* MFM capacitor of tetragonal (P4mm) KNbO3 (001) with its TiN(001) top and bottom electrodes shorted, 17 cation planes thick, ending in NbO2, rock-salt TiN strained to fit the film, abrupt single-domain model, at the interface that the polarization points away from: r2SCAN+rVV10 (remark: not checked against measurements; the electrode is strained by up to 6.0%) areal density of Nb(film)–Ti(electrode) contacts 25.4 per nm², minimum distance between Nb in the film and Ti in the electrode 3.08 Å, mean interfacial bond length between film Nb and electrode Ti 3.08 Å